Computed values

HSE06 on r²SCAN geometries predicts that an In atom (bonded to 6 O; 3.35 Å from the defect) at an O vacancy (charge +2; the missing O was bonded to 3 In and 1 Ga; nearest metals Ga at 2.1 Å, In at 2.3 Å, In at 2.4 Å, In at 2.5 Å and Zn at 3.1 Å) in amorphous InGaZnO4 (remark: such values missed their lab check, which had only other elements; a learned potential made the glass; includes a lasting rearrangement of the glass) has a ¹¹⁵In quadrupolar coupling constant C_Q of 212 MHz.